DFT results

compound	symmetry	functional	result
HfZr2Ru5B2	P4/mbm, no. 127	r2SCAN	minimum Ru–B interatomic distance 2.21 Å; minimum Hf–Ru interatomic distance 2.70 Å; minimum Zr–B interatomic distance 2.72 Å
NaErS2	R-3m, no. 166	r2SCAN	minimum Er–S interatomic distance 2.72 Å; minimum Na–S interatomic distance 2.90 Å
Ni2TaSn	P63/mmc, no. 194	r2SCAN	distance between nearest nickel atoms 2.42 Å; minimum Ni–Sn interatomic distance 2.52 Å; minimum Ni–Ta interatomic distance 2.69 Å
Sc4SnBiN2	P-6m2, no. 187	r2SCAN	minimum Sc–N interatomic distance 2.24 Å; minimum Sc–Sn interatomic distance 3.08 Å; minimum Sc–Bi interatomic distance 3.11 Å
C22H18CdN8O8	P-1, no. 2	r²SCAN+rVV10	minimum Cd–N interatomic distance 2.34 Å
Ta5Co8	R-3m, no. 166	r2SCAN	distance between nearest cobalt atoms 2.30 Å; minimum Ta–Co interatomic distance 2.45 Å
LiTi2O4	C2/m	r²SCAN+U	minimum Ti–O interatomic distance 1.80 Å; minimum Li–O interatomic distance 2.00 Å
MnSnTe4	P2/m, no. 10	r²SCAN+rVV10	minimum Mn–Te interatomic distance 2.73 Å; minimum Sn–Te interatomic distance 2.93 Å
Na2SrNpTe4	P2/m	r²SCAN+rVV10	minimum Np–Te interatomic distance 3.04 Å; minimum Na–Te interatomic distance 3.16 Å; minimum Sr–Te interatomic distance 3.26 Å
InAsSe3	C2/m, no. 12	r²SCAN+rVV10	minimum As–Se interatomic distance 2.44 Å; minimum In–Se interatomic distance 2.64 Å
V2RhPt5	Amm2, no. 38	r2SCAN	distance between nearest platinum atoms 2.68 Å; minimum V–Pt interatomic distance 2.71 Å; minimum V–Rh interatomic distance 2.71 Å
C12H8N2O4S2	C2/c, no. 15	r²SCAN+rVV10	minimum C–H interatomic distance 1.08 Å; minimum O–N interatomic distance 1.23 Å; distance between nearest carbon atoms 1.38 Å; minimum C–S interatomic distance 1.77 Å
FeNiGa2	P4/mmm, no. 123	r2SCAN	minimum Fe–Ga interatomic distance 2.51 Å; minimum Ni–Ga interatomic distance 2.51 Å
TaWMn4	P-3m1, no. 164	r2SCAN	distance between nearest manganese atoms 2.37 Å; minimum W–Mn interatomic distance 2.81 Å; minimum Ta–Mn interatomic distance 2.83 Å
RhSbSe	P213	r2SCAN	minimum Rh–Se interatomic distance 2.57 Å; minimum Rh–Sb interatomic distance 2.61 Å
BaPd(PO4)2	C2/m, no. 12	r2SCAN	minimum P–O interatomic distance 1.51 Å; minimum Pd–O interatomic distance 1.96 Å; minimum Ba–O interatomic distance 2.77 Å